{"formula": "InGaZnO4 with an amorphous structure", "case": "Zn atom (bonded to 5 O; 3.56 Å from the defect) at interstitial H (charge -1; as a hydroxyl; nearest metals Zn at 2.5 Å, Zn at 2.5 Å, Ga at 2.7 Å, In at 2.9 Å and Ga at 3.0 Å)", "xc": "HSE06 on r²SCAN geometries", "remark": "such values missed their lab check; a learned potential made the glass; it may ionize in a larger cell; metals trap two of the electrons, and in HSE06 such forms are almost never as stable as charge +1", "zinc-67 quadrupolar coupling C_Q [MHz]": -13.4}